{"compound": "am-InGaZnO4", "system": "In atom (neighbours O at 2.08, 2.17, 2.35 and 2.48 Å; nearest metal Ga at 2.97 Å; 1.99 Å from the defect) with the most spin in its sphere at an O vacancy holding one H (charge 0; as H on metal; the missing O was bonded to 1 In, 1 Ga and 1 Zn; nearest metals Ga at 1.8 Å, In at 2.0 Å, Zn at 2.5 Å, Zn at 2.8 Å and Ga at 3.6 Å)", "method": "HSE06 on r2SCAN geometries", "remark": "a learned potential made the glass; it may ionize in a larger cell; this form is never the stable one in HSE06", "atomic s spin population ρ_s in the PAW sphere [electrons]": 0.211, "l = 1 projected spin population in the atom's PAW augmentation sphere [electrons]": 0.071, "d-projected spin population within the atomic PAW sphere [electrons]": 0.010}
{"compound": "amorphous multicomponent oxide with In, Ga and Zn cations in a mole ratio of 3:1:2", "system": "Zn atom (neighbours O at 1.93, 1.97 and 1.98 Å; nearest metal In at 3.01 Å; 1.7 Å from the defect) at an O vacancy (charge +1; the missing O was bonded to 3 In and 1 Zn; nearest metals Zn at 1.7 Å, In at 2.1 Å, In at 2.4 Å, In at 2.7 Å and In at 3.4 Å)", "method": "LAK on r2SCAN geometries", "remark": "a learned potential made the glass; it may ionize in a larger cell; this form is never the stable one in HSE06", "atomic s spin population ρ_s in the PAW sphere [electrons]": 0.018, "l = 1 projected spin population in the atom's PAW augmentation sphere [electrons]": 0.026, "d-projected spin population within the atomic PAW sphere [electrons]": 0.013}
{"compound": "amorphous multicomponent oxide with In, Ga and Zn cations in a mole ratio of 2:1:2", "system": "O atom (neighbours In at 2.05 Å (which has 4 O), Zn at 2.06 Å (4 O), In at 2.16 Å (5 O), In at 2.38 Å (6 O); 2.68 Å from the defect) at interstitial H (charge 0; as H on metal; nearest metals Zn at 1.7 Å, Ga at 3.0 Å, Zn at 3.4 Å, In at 3.4 Å and In at 3.5 Å)", "method": "HSE06 on r2SCAN geometries", "remark": "a learned potential made the glass; the structure isn't a minimum in HSE06; this form is never the stable one in HSE06", "atomic s spin population ρ_s in the PAW sphere [electrons]": 0.004, "l = 1 projected spin population in the atom's PAW augmentation sphere [electrons]": 0.072}
{"compound": "amorphous indium gallium oxide with an atomic In:Ga ratio of 2:1", "system": "In atom (neighbours O at 2.02, 2.03, 2.11, 2.36 and 2.51 Å; nearest metal Ga at 3.18 Å; 2.6 Å from the defect) at an O vacancy (charge +1; the missing O was bonded to 1 In and 2 Ga; nearest metals Ga at 2.1 Å, Ga at 2.5 Å, In at 2.6 Å, In at 3.3 Å and Ga at 3.3 Å)", "method": "HSE06 on r2SCAN geometries", "remark": "a learned potential made the glass; it may ionize in a larger cell; this form is never the stable one in HSE06", "atomic s spin population ρ_s in the PAW sphere [electrons]": 0.007, "l = 1 projected spin population in the atom's PAW augmentation sphere [electrons]": 0.002, "d-projected spin population within the atomic PAW sphere [electrons]": 0.001}
{"compound": "amorphous indium zinc oxide with an atomic In:Zn ratio of 1:2", "system": "Zn atom (neighbours O at 1.88, 1.92 and 1.92 Å; nearest metal Zn at 3.05 Å; 2.42 Å from the defect) at an O vacancy (charge +1; the missing O was bonded to 1 In and 3 Zn; nearest metals In at 2.2 Å, Zn at 2.4 Å, Zn at 2.5 Å, Zn at 2.6 Å and Zn at 3.3 Å)", "method": "r2SCAN", "remark": "a learned potential made the glass; the structure isn't a minimum in HSE06; it may ionize in a larger cell; this form is never the stable one in HSE06", "atomic s spin population ρ_s in the PAW sphere [electrons]": 0.003, "l = 1 projected spin population in the atom's PAW augmentation sphere [electrons]": 0.008, "d-projected spin population within the atomic PAW sphere [electrons]": 0.008}
{"compound": "amorphous gallium zinc oxide with an atomic Ga:Zn ratio of 1:1", "system": "Ga atom (neighbours O at 1.82, 1.83, 1.84 and 1.88 Å; H at 2.08 Å; nearest metal Zn at 2.87 Å; 2.0 Å from the defect) at an O vacancy holding two H (charge +1; as two H on metals; the missing O was bonded to 2 Ga and 1 Zn; nearest metals Ga at 2.0 Å, Zn at 2.0 Å, Ga at 2.4 Å, Zn at 3.1 Å and Ga at 3.2 Å)", "method": "r2SCAN", "remark": "a learned potential made the glass; the structure isn't a minimum in HSE06; this form is never the stable one in HSE06", "atomic s spin population ρ_s in the PAW sphere [electrons]": -0.002, "l = 1 projected spin population in the atom's PAW augmentation sphere [electrons]": 0.003, "d-projected spin population within the atomic PAW sphere [electrons]": 0.011}
{"compound": "amorphous multicomponent oxide with In, Ga and Zn cations in a mole ratio of 1:2:1", "system": "O atom (neighbours Ga at 1.94 Å (which has 5 O), Zn at 2.05 Å (4 O), Zn at 2.15 Å (4 O), In at 2.34 Å (6 O); 2.47 Å from the defect) at interstitial H (charge 0; as H on metal; nearest metals Zn at 1.7 Å, Ga at 2.5 Å, Ga at 2.8 Å, Ga at 2.9 Å and In at 2.9 Å)", "method": "LAK on r2SCAN geometries", "remark": "a learned potential made the glass; this form is never the stable one in HSE06", "atomic s spin population ρ_s in the PAW sphere [electrons]": 0.004, "l = 1 projected spin population in the atom's PAW augmentation sphere [electrons]": 0.107}
{"compound": "amorphous In-Ga oxide (In:Ga = 1:5)", "system": "Ga atom (neighbours O at 1.87, 1.87, 1.88 and 1.96 Å; nearest metal Ga at 2.92 Å; 3.53 Å from the defect) at an O vacancy holding one H (charge 0; as H on metal; the missing O was bonded to 3 Ga; nearest metals Ga at 1.7 Å, Ga at 1.8 Å, Ga at 2.2 Å, Ga at 3.4 Å and Ga at 3.5 Å)", "method": "LAK on r2SCAN geometries", "remark": "a learned potential made the glass; it may ionize in a larger cell; this form is never the stable one in HSE06", "atomic s spin population ρ_s in the PAW sphere [electrons]": 0.034, "l = 1 projected spin population in the atom's PAW augmentation sphere [electrons]": 0.032, "d-projected spin population within the atomic PAW sphere [electrons]": 0.010}
{"compound": "am-Ga2O3", "system": "Ga atom (neighbours O at 1.91, 1.98, 2.01, 2.03 and 2.29 Å; nearest metal Ga at 2.81 Å; 1.71 Å from the defect) with the most spin in its sphere at an O vacancy (charge +1; the missing O was bonded to 3 Ga; nearest metals Ga at 1.7 Å, Ga at 2.0 Å, Ga at 2.8 Å, Ga at 3.1 Å and Ga at 3.4 Å)", "method": "HSE06 on r2SCAN geometries", "remark": "a learned potential made the glass; it may ionize in a larger cell; this form is never the stable one in HSE06", "atomic s spin population ρ_s in the PAW sphere [electrons]": 0.092, "l = 1 projected spin population in the atom's PAW augmentation sphere [electrons]": 0.053, "d-projected spin population within the atomic PAW sphere [electrons]": 0.008}
{"compound": "amorphous In-Ga-Zn oxide (In:Ga:Zn = 1:1:2)", "system": "Ga atom (neighbours O at 1.88, 1.89, 1.91 and 2.00 Å; nearest metal Zn at 2.77 Å; 1.77 Å from the defect) with the most spin in its sphere at an O vacancy (charge +1; the missing O was bonded to 2 In and 1 Ga; nearest metals Ga at 1.8 Å, In at 2.2 Å, In at 2.2 Å, Ga at 3.3 Å and Ga at 3.5 Å)", "method": "r2SCAN", "remark": "a learned potential made the glass; it may ionize in a larger cell; this form is never the stable one in HSE06", "atomic s spin population ρ_s in the PAW sphere [electrons]": 0.038, "l = 1 projected spin population in the atom's PAW augmentation sphere [electrons]": 0.046, "d-projected spin population within the atomic PAW sphere [electrons]": 0.010}
{"compound": "amorphous multicomponent oxide with In, Ga and Zn cations in a mole ratio of 1:4:1", "system": "Zn atom (neighbours O at 1.86, 1.93 and 2.20 Å; nearest metal Ga at 2.62 Å; 1.65 Å from the defect) with the most spin in its sphere at an O vacancy (charge +1; the missing O was bonded to 1 Ga and 2 Zn; nearest metals Zn at 1.6 Å, Ga at 2.0 Å, Zn at 2.2 Å, Ga at 3.2 Å and In at 3.6 Å)", "method": "HSE06 on r2SCAN geometries", "remark": "a learned potential made the glass; this form is never the stable one in HSE06", "atomic s spin population ρ_s in the PAW sphere [electrons]": 0.079, "l = 1 projected spin population in the atom's PAW augmentation sphere [electrons]": 0.073, "d-projected spin population within the atomic PAW sphere [electrons]": 0.006}
{"compound": "amorphous gallium zinc oxide with an atomic Ga:Zn ratio of 1:5", "system": "Zn atom (neighbours O at 1.94, 1.95, 2.09 and 2.26 Å; nearest metal Zn at 2.78 Å; 2.32 Å from the defect) at an O vacancy (charge +1; the missing O was bonded to 4 Zn; nearest metals Zn at 1.8 Å, Zn at 2.3 Å, Zn at 2.5 Å, Zn at 2.7 Å and Zn at 3.1 Å)", "method": "LAK on r2SCAN geometries", "remark": "a learned potential made the glass; it may ionize in a larger cell; this form is never the stable one in HSE06", "atomic s spin population ρ_s in the PAW sphere [electrons]": 0.001, "l = 1 projected spin population in the atom's PAW augmentation sphere [electrons]": 0.003, "d-projected spin population within the atomic PAW sphere [electrons]": 0.007}